{"formula": "ZrMoGe", "sg": "Pnma", "case": "geometry optimized at the r²SCAN level, axis convention b < a < c", "xc": "hybrid DFT (HSE06)", "resistivity–mean free path product for transport along a, constant-λ approximation [×10⁻¹⁶ Ω m²]": 20.3, "resistivity–mean free path product for transport along b, constant-λ approximation [×10⁻¹⁶ Ω m²]": 35.0, "c-axis ρ₀λ figure of merit in the constant-mean-free-path approximation [×10⁻¹⁶ Ω m²]": 23.4, "ρ×λ figure of merit (constant mean free path, from the isotropic average of the conductivity tensor) [×10⁻¹⁶ Ω m²]": 24.9}
{"formula": "Mg2Ir5GeB2", "sg": "P4/mbm", "case": "cell and coordinates from the r²SCAN meta-GGA", "xc": "DFT-PBEsol", "resistivity–mean free path product for transport along a, constant-λ approximation [×10⁻¹⁶ Ω m²]": 35.9, "c-axis ρ₀λ figure of merit in the constant-mean-free-path approximation [×10⁻¹⁶ Ω m²]": 17.0, "ρ×λ figure of merit (constant mean free path, from the isotropic average of the conductivity tensor) [×10⁻¹⁶ Ω m²]": 26.2}
{"formula": "ZrIr3B4", "sg": "P63/m", "case": "r2SCAN structure", "xc": "r2SCAN with spin–orbit coupling", "resistivity–mean free path product for transport along a, constant-λ approximation [×10⁻¹⁶ Ω m²]": 30.5, "c-axis ρ₀λ figure of merit in the constant-mean-free-path approximation [×10⁻¹⁶ Ω m²]": 12.0, "ρ×λ figure of merit (constant mean free path, from the isotropic average of the conductivity tensor) [×10⁻¹⁶ Ω m²]": 20.1}
{"formula": "ScAu4", "sg": "I4/m", "case": "cell and coordinates from the r²SCAN meta-GGA", "xc": "LAK", "resistivity–mean free path product for transport along a, constant-λ approximation [×10⁻¹⁶ Ω m²]": 16.4, "c-axis ρ₀λ figure of merit in the constant-mean-free-path approximation [×10⁻¹⁶ Ω m²]": 16.7, "ρ×λ figure of merit (constant mean free path, from the isotropic average of the conductivity tensor) [×10⁻¹⁶ Ω m²]": 16.5}
{"formula": "LaRhSn", "sg": "P-62m", "case": "cell and coordinates from the r²SCAN meta-GGA", "xc": "DFT-PBEsol", "resistivity–mean free path product for transport along a, constant-λ approximation [×10⁻¹⁶ Ω m²]": 22.2, "c-axis ρ₀λ figure of merit in the constant-mean-free-path approximation [×10⁻¹⁶ Ω m²]": 18.3, "ρ×λ figure of merit (constant mean free path, from the isotropic average of the conductivity tensor) [×10⁻¹⁶ Ω m²]": 20.7}
{"formula": "tin monophosphide (SnP)", "sg": "I4mm", "case": "cell and coordinates from the r²SCAN meta-GGA", "xc": "r2SCAN with spin–orbit coupling", "resistivity–mean free path product for transport along a, constant-λ approximation [×10⁻¹⁶ Ω m²]": 8.98, "c-axis ρ₀λ figure of merit in the constant-mean-free-path approximation [×10⁻¹⁶ Ω m²]": 70.5, "ρ×λ figure of merit (constant mean free path, from the isotropic average of the conductivity tensor) [×10⁻¹⁶ Ω m²]": 12.7}
{"formula": "zirconium tin carbide MAX phase", "case": "cell and coordinates from the r²SCAN meta-GGA", "xc": "hybrid DFT (HSE06)", "resistivity–mean free path product for transport along a, constant-λ approximation [×10⁻¹⁶ Ω m²]": 12.4, "c-axis ρ₀λ figure of merit in the constant-mean-free-path approximation [×10⁻¹⁶ Ω m²]": 23.9, "ρ×λ figure of merit (constant mean free path, from the isotropic average of the conductivity tensor) [×10⁻¹⁶ Ω m²]": 14.8}
{"formula": "half-Heusler NiZnSb", "xc": "LAK", "remark": "not checked against measurements", "resistivity–mean free path product, constant-λ approximation [×10⁻¹⁶ Ω m²]": 9.91}
{"formula": "Li7Ge2", "sg": "Cmmm", "case": "r2SCAN structure, axes c < a < b", "xc": "LAK", "resistivity–mean free path product for transport along a, constant-λ approximation [×10⁻¹⁶ Ω m²]": 62.8, "resistivity–mean free path product for transport along b, constant-λ approximation [×10⁻¹⁶ Ω m²]": 150, "c-axis ρ₀λ figure of merit in the constant-mean-free-path approximation [×10⁻¹⁶ Ω m²]": 26.2, "ρ×λ figure of merit (constant mean free path, from the isotropic average of the conductivity tensor) [×10⁻¹⁶ Ω m²]": 49.4}
{"formula": "Li2RhGa", "sg": "F-43m", "xc": "TASK", "remark": "not checked against measurements", "resistivity–mean free path product, constant-λ approximation [×10⁻¹⁶ Ω m²]": 9.67}
{"formula": "RhSn2", "sg": "I4/mcm", "case": "cell and coordinates from the r²SCAN meta-GGA", "xc": "DFT (r2SCAN)", "resistivity–mean free path product for transport along a, constant-λ approximation [×10⁻¹⁶ Ω m²]": 13.5, "c-axis ρ₀λ figure of merit in the constant-mean-free-path approximation [×10⁻¹⁶ Ω m²]": 19.4, "ρ×λ figure of merit (constant mean free path, from the isotropic average of the conductivity tensor) [×10⁻¹⁶ Ω m²]": 15.1}
{"formula": "cubic tantalum monocarbide", "xc": "r2SCAN with spin–orbit coupling", "remark": "not checked against measurements; the phonons aren't converged", "resistivity–mean free path product, constant-λ approximation [×10⁻¹⁶ Ω m²]": 7.02}